Compound, System, Method, Remark, Reaction energy of the ligand's uptake [eV]
fluorinated (-111) facet of m-HfO2 carrying 18.3 F per square nanometre, "reaction Hf* + F* + CH4(g) → Hf(CH3)* + HF(g) at a top Hf atom (originally bonded to already come out onto the surface, 6.3 Å from its site, and has 6 F), rebuilt surface geometry, in-plane cell area 1.31 nm²", HSE06-D3(BJ)//r2SCAN+rVV10, "not checked against measurements; the surface has many rebuilt forms, and lower ones may exist; the surface is metastable, as it has a lower form", 2.25
amorphous SiO2 (4.1 F nm⁻²), "reaction Si* + F* + HI(g) → SiI* + HF(g) at a top Si atom (originally bonded to 3 O and 1 F), 1.45 nm^2 surface supercell", ωB97M-V//r2SCAN+rVV10, not checked against measurements; one patch of a glass that a learned potential made, 0.78
SnF4 (001) surface, "reaction Sn(CH3)* + F* + Al(CH3)3(g) → Sn(CH3)2* + AlF(CH3)2(g) at a top Sn atom (originally bonded to 6 F), 1.65 nm^2 surface supercell", rev-vdW-DF2//r2SCAN+rVV10, not checked against measurements; a state may be metastable, -0.22
amorphous HfF4, "reaction Hf(PMe3)* + PMe3(g) → Hf(PMe3)2* at a top Hf atom (originally bonded to 6 F), 1.39 nm² cell", rev-vdW-DF2//r2SCAN+rVV10, not checked against measurements; a state may be metastable; one site of one small amorphous model, -0.34
α-Al2O3(0001) slab with a fluorinated surface holding 15.3 F per nm², "reaction Al(NMe2)* + F* + HNMe2(g) → Al(NMe2)2* + HF(g) at a top Al atom (originally bonded to 3 O and 3 F), 1.37 nm^2 surface supercell", RPBE//r2SCAN+rVV10, not checked against measurements; a state may be metastable, 1.95
amorphous AlOF, "reaction Al* + PMe3(g) → Al(PMe3)* at a top Al atom (originally bonded to 4 F and 2 O), in a rebuilt form of the surface, 1.39 nm² cell", r2SCAN+rVV10, not checked against measurements; a state may be metastable; one site of one small amorphous model, -1.00
LaF3 (0001) surface, "reaction La(NMe2)2* + F* + HNMe2(g) → La(NMe2)3* + HF(g) at a top La atom (originally bonded to 9 F), 1.33 nm^2 surface supercell", ωB97M-V//r2SCAN+rVV10, not checked against measurements; a state may be metastable, 2.16
uncovered monoclinic ZrO2 (-111), "reaction Zr(OCH3)* + CH3OH(g) → Zr(OCH3)2* + H* (on O) at a top Zr atom (originally bonded to 6 O), 1.33 nm^2 surface supercell", RPBE//r2SCAN+rVV10, not checked against measurements, -0.37
"GaF3(01-12), fivefold site", "reaction Ga* + F* + HCOOH(g) → Ga(HCOO)* + HF(g) at a top Ga atom (originally bonded to 5 F), 2.01 nm^2 surface supercell", rev-vdW-DF2//r2SCAN+rVV10, not checked against measurements, -0.96
β-ZrF4(100) slab with one ZrF4 unit added, "reaction Zr(C2H5)2* + F* + Zn(C2H5)2(g) → Zr(C2H5)3* + ZnF(C2H5)(g) at the added Zr atom (originally bonded to 6 F), 1.54 nm^2 surface supercell", r2SCAN+rVV10, not checked against measurements, 2.01
CaF2(111), "reaction Ca(hfac)* + F* + Hhfac(g) → Ca(hfac)2* + HF(g) at a top Ca atom (originally bonded to 7 F), 1.52 nm² cell", r2SCAN+rVV10, not checked against measurements, -0.19
β-ZrF4(100), "reaction Zr(C2H5)* + F* + Zn(C2H5)2(g) → Zr(C2H5)2* + ZnF(C2H5)(g) at a top Zr atom (originally bonded to 6 F), 1.54 nm² cell", RPBE//r2SCAN+rVV10, not checked against measurements, 2.05
Rh(111) with an adatom, "reaction RhCl2* + CO(g) → RhCl2(CO)* at the added Rh atom (originally bonded to 3 Rh), 1.55 nm^2 surface supercell", RPBE//r2SCAN+rVV10, not checked against measurements; a state may be metastable; its electronic state is in doubt; r2SCAN+rVV10's magnetism here may be an artefact, -1.28
unfunctionalized hexagonal La2O3(0001), "reaction La(hfac)* + Hhfac(g) → La(hfac)2* + H* (on O) at a top La atom (originally bonded to 6 O), 1.20 nm^2 surface supercell", ωB97M-V//r2SCAN+rVV10, not checked against measurements, -3.04
CuCl2(001), "reaction Cu(dmae)* + Cl* + Hdmae(g) → Cu(dmae)2* + HCl(g) (dmae = 2-dimethylaminoethoxide) at a top Cu atom (originally bonded to 4 Cl), 1.67 nm² cell", rev-vdW-DF2//r2SCAN+rVV10, not checked against measurements; a ligand is more a radical than an anion; a lower magnetic state may exist; a state may be metastable; its electronic state is in doubt, 0.52
"fluorinated bixbyite Y2O3(111), with 3.1 F per nm²", "reaction Y(hfac)2* + F* + Hhfac(g) → Y(hfac)3* + HF(g) at a top Y atom (originally bonded to 3 O and 3 F), 1.94 nm² cell", HSE06-D3(BJ)//r2SCAN+rVV10, not checked against measurements; a state may be metastable, 1.07